1. wurtzite-phase ZnO in which sulfur occupies 4.17% of the anion positions, Zn<sub>48</sub>O<sub>46</sub>S<sub>2</sub> supercell, cell shape and volume relaxed to zero stress: r2SCAN+rVV10 average first-shell bond length of S 2.270 Å